First-principles data

Calculations on Hf-site Ce at the (011) head-to-tail 90° domain boundary in ferroelectric Pca21 HfO2 ((a,c,b) twin with b↔c, q = 0 defect at (0, 0, 0) in nonpolar parent cell coordinates, DW area 74 Å² per defect) with r2SCAN+rVV10 yield a shortest bond of Ce (at its best place at the wall) of 2.13 Å, a Bader charge of Ce (at its best place at the wall) of 2.41 e, a shortest bond of Ce (in its preferred domain) of 2.11 Å and a Bader charge of Ce (in its preferred domain) of 2.41 e.
With r2SCAN+rVV10, we obtain for Ce in place of Al at the 180° domain wall on (11-20) in wurtzite AlN (the armchair inversion boundary, charge +1, one defect per 107 Å² of wall) a shortest bond of Ce (at its best place at the wall) of 2.13 Å, a Bader charge of Ce (at its best place at the wall) of 2.04 e, a shortest bond of Ce (in its preferred domain) of 2.16 Å and a Bader charge of Ce (in its preferred domain) of 2.03 e.